Simulation summary

crystal & space group & system & method & remark & result \\
\hline
ReTe2 & - & (001) film, about 13 Å thick, with Se for the outermost Te & PBEsol & - & electron work function 4.9 eV \\
Pt2Pd3Mn & C2, #5 & - & LDA (VWN) & not the ground state & N(E) within ~0.4 eV of EF 1.135 states/eV per atom; electron spin polarization in an energy window around EF 23.36 %; maximum site-projected spin moment 3.842 μ_B \\
RuZr6TeSe & P-6, #174 & - & PBEsol & - & volume 20 Å3/atom \\
W3NbS2Se6 & Imm2, #44 & - & LDA & - & N(E) within ~0.4 eV of EF 0.346 states/eV per atom \\
(100)-oriented PtIr5 surface & Cmmm, #65 & 5.8 Å film & r2SCAN & - & N(E) within ~0.2 eV of EF 1.320 states/eV per atom \\
Au2Nb & P6/mmm, #191 & indium replacing gold (InAu), 1 in 18 & rMS-RPBEl & doubtful: it includes the strain energy of another functional's geometry & energy of substitution 0.8 eV \\
SnSc2As & R-3m, #166 & hafnium replacing scandium (HfSc), 1 in 14 & r2SCAN & - & N(E) within ~0.4 eV of EF 0.368 states/eV per atom \\
(0001)-oriented YMg2As2 surface & P-3m1, #164 & 13.7 Å film & HSE06 & - & N(E) within ~0.2 eV of EF 0.377 states/eV per atom \\